{"formula": "pristine titanium (0001) substrate", "case": "surface Ti atom (bonded to 9 Ti, and to 2 Cl and W of the adsorbate; 0.3 Å above the adsorbate-free surface's top heavy atom; one of 2 alike) beside the adsorbed product of the step WCl5 → WCl4* + Cl*, coverage 0.84 per nm²", "xc": "r2SCAN+rVV10", "remark": "the product may have lower forms", "shortest Ti–Ti bond [Å]": 2.90, "upper end of the Ti–Ti bond-length range [Å]": 3.10, "shortest surface–adsorbate Ti–Cl distance [Å]": 2.60, "length of the longest titanium–chlorine bond to the adsorbed species [Å]": 2.63, "surface–adsorbate Ti–W bond length [Å]": 3.09}